Calculated properties

a-HfO₂ (6.7 OH/nm²), reaction SiMe3(NHSiMe3) → SiMe3* + NHSiMe3* (with one of the surface's OH pulled off it and onto the Si, so that the unit has no bond to the surface; SiMe3(NHSiMe3) = hexamethyldisilazane), A = 1.19 nm², P = 10 Pa
functional: transition-state theory on HSE06-D3(BJ)//r²SCAN+rVV10
remark: r2SCAN+rVV10 missed its lab check on sticking probabilities; a product has no bond to the surface, and might desorb; one patch of a glass that a learned potential made; the product can fall back, so it assumes a further step that takes 1 s; with estimated vibrations
log10 of the net rate per site in s⁻¹ at 150 °C, ignoring competing reactions: -4.3
log10 of the net rate per site in s⁻¹ at 250 °C, ignoring competing reactions: -6.1
log10 of the net rate per site in s⁻¹ at 350 °C, ignoring competing reactions: -7.8
log10 of the net rate per site in s⁻¹ at 450 °C, ignoring competing reactions: -9.0

methylated amorphous SiO2 (a model of SiOCH), with 2.8 Si-CH3 and 1.4 OH per nm², reaction O-[C3H9Si]* + AlH3(NMe3) → O-AlH2(NMe3)* + [C3H9Si]H (AlH3(NMe3) = trihydrido(trimethylamine)aluminium) at a full inhibitor layer of (dimethylamino)trimethylsilane (bound by SiMe3(NMe2) + H* → SiC3H9* + C2H7N; 0.7 per nm²), 1.45 nm² cell
functional: ωB97M-V//r²SCAN+rVV10
remark: not checked against measurements; an unconfirmed saddle; one patch of a glass that a learned potential made; the slab may have a lower form
transition-state energy relative to the separated reactants: 0.22 eV
activation energy from the adsorbed state: 0.81 eV

TiN (100), bare, reaction [C7H8N]* + Ru(EtCp)2 → EtCp* + [C7H8N]Ru(EtCp) (Ru(EtCp)2 = bis(ethylcyclopentadienyl)ruthenium) at a full inhibitor layer of p-toluidine (bound by toluidine → C7H8N* + ½ H2; 5.6 per nm²), less one molecule per cell,, A = 1.78 nm², P = 10 Pa
functional: transition-state theory on r²SCAN+rVV10
remark: not checked against measurements; a surface atom is drawn up, over an unknown barrier; an inhibitor lifts off the surface, over an unknown barrier; from a constrained structure, not a true saddle; its electronic state is in doubt; with estimated vibrations
log10(ν / s⁻¹) of the reaction out of the adsorbed state at 250 °C: 13.5
log k (base 10, k in s⁻¹) for the surface reaction from the adsorbed state at 250 °C: -54.8

bare Mo(110), Si(NCO)4 adsorbed on a full inhibitor layer of butanethiol (bound by BuSH → C4H9S* + ½ H2; 5.9 per nm²), less one molecule per cell,, 1.54 nm² cell
functional: r²SCAN+rVV10
minimum interatomic distance between C of the adsorbed molecule and H of the inhibitor layer: 2.72 Å
height of the precursor's Si relative to the undisturbed layer's topmost non-H atom: 2.7 Å
sum of the Bader net atomic charges over the adsorbed molecule: -0.02 e

Si(100)-(2×1), with one NH2 and one H on each dimer, and every NH2 on the same side of the row, reaction [C4H9S]* + Ru(tmm)(CO)3 → [C4H9S]Ru(tmm)(CO)2* + CO (Ru(tmm)(CO)3 = tricarbonyl(trimethylenemethane)ruthenium) at a full inhibitor layer of butanethiol (bound by BuSH + NH2* → C4H9S* + NH3; 3.4 per nm²), 1.18 nm² cell
functional: optB88-vdW//r²SCAN+rVV10
remark: not checked against measurements; a spectator ligand has slipped on or left its metal; an unconfirmed saddle
transition-state energy relative to the separated reactants: 1.33 eV
activation energy from the adsorbed state: 1.95 eV

clean Ru(0001), reaction Cu(hfac)2 → C10HCuF12O4* + H* (by C-H scission; Cu(hfac)2 = bis(hexafluoroacetylacetonato)copper), A = 1.57 nm² per cell
functional: optB88-vdW//r²SCAN+rVV10
remark: r2SCAN+rVV10 missed its lab check on barriers
transition-state energy relative to the separated reactants: -3.09 eV

clean Cu(111), HfI4 adsorbed on a full inhibitor layer of butylphosphonic acid (bound by BuPO3H2 → PC4H10O3* + ½ H2; 5.4 per nm²), less one molecule per cell,, A = 1.48 nm² per cell
functional: transition-state theory on optB88-vdW//r²SCAN+rVV10
remark: not checked against measurements; the reference layer relaxed to a lower form; with estimated vibrations
log10(k_des/s⁻¹) for molecular desorption at 150 °C: 12.8

a-Al₂O₃ (7.2 OH/nm²), reaction Ru(dmpd)2 → Ru(dmpd)* + dmpd* (Ru(dmpd)2 = bis(2,4-dimethylpentadienyl)ruthenium), A = 2.22 nm² per cell
functional: r²SCAN+rVV10
remark: not checked against measurements; one patch of a glass that a learned potential made; other bonds change too; the slab has a lower form
energy change from isolated reactants to adsorbed products, surface annealed: 1.07 eV

amorphous MoO3 with 4.1 OH per nm² (a model of molybdenum's native oxide), carrying the product of Ru(chd)(CO)3 → Ru(chd)(CO)2* + CO, reaction Ru(chd)(CO)2* + H2 → RuH(chd)(CO)2* + H* (with that H on an atom that held the fragment), A = 1.46 nm² per cell
functional: r²SCAN+rVV10
remark: one patch of a glass that a learned potential made; the precursor's own reaction is doubtful
Bader charge of the reacting O atom at the transition state: -1.00 e
Bader charge of the reacting Ru atom at the transition state: 1.03 e

clean W(110), reaction W(CO)6 → W(CO)5* + CO* at a full inhibitor layer of aniline (bound by aniline → C6H6N* + ½ H2; 2.7 per nm²), less one molecule per cell,, A = 1.48 nm², P = 10 Pa
functional: transition-state theory on rev-vdW-DF2//r²SCAN+rVV10
remark: not checked against measurements; from a constrained structure, not a true saddle; other bonds change too; the top may be a constrained point on the way into the layer; with estimated vibrations
log k_b (base 10, backward reaction, s⁻¹) at 250 °C: -17.6

clean Ir(111), MoO2Cl2 adsorbed on a full inhibitor layer of (dimethylamino)trimethylsilane (bound by SiMe3(NMe2) → SiC5H14N* + ½ H2; 1.9 per nm²), A = 1.59 nm², P = 10 Pa
functional: transition-state theory on optB88-vdW//r²SCAN+rVV10
remark: not checked against measurements; with estimated vibrations
log10 of the equilibrium fractional coverage by the intact molecule at 400 °C, ignoring reactions: -8.3

amorphous Si3N4 with 4.3 NH2 and 4.3 NH per nm², reaction N-H* + Mn(iPr-amd)2 → N-Mn(iPr-amd)* + HiPr-amd (Mn(iPr-amd)2 = bis(N,N'-diisopropylacetamidinato)manganese), 2.33 nm² cell
functional: ωB97M-V//r²SCAN+rVV10
remark: not checked against measurements; its edge-sharing tetrahedra may be unusually reactive; one patch of a glass that a learned potential made; the slab has a lower form
reaction energy before product desorption, relative to the separated reactants: -1.52 eV
E(separated products) − E(separated reactants): -0.13 eV
overall reaction energy, separated reactants to separated products (annealed surface): -0.26 eV
desorption energy of the gaseous by-product: 1.39 eV